We ran PBEsol on a neutral P-site vacancy (next to 2 Nb and 4 W) in orthorhombic TaNb2WP4 [Pmm2] (relative to the pure elements, supercell of 32 atoms) and found that its formation energy is 3.87 eV. When a neutral Ag antisite on the La site in tetragonal La2Ag3InAl4 [P-4m2] (relative to the pure elements, supercell of 30 atoms) is calculated with r2SCAN, the formation energy is 3.64 eV. We ran BLYP on a neutral Na-site vacancy (site 1 of 2) in rhombohedral Na2CdMnCl6 [R3] (relative to the pure elements, supercell of 30 atoms) (remark: doubtful: it includes the strain energy of another functional's geometry) and found that its formation energy is 3.90 eV. When a neutral Se-on-Sb antisite in In3SbSe2 [I4/mmm] (30-atom cell, from the pure elements) is calculated with LDA (remark: doubtful: it includes the strain energy of another functional's geometry), the formation energy is -0.66 eV. We ran rMS-RPBEl on a neutral Sb-site vacancy (site 1 of 4) in orthorhombic In2Al5Sb7 [Imm2] (relative to the pure elements, supercell of 28 atoms) (remark: doubtful: it includes the strain energy of another functional's geometry) and found that its formation energy is 2.48 eV.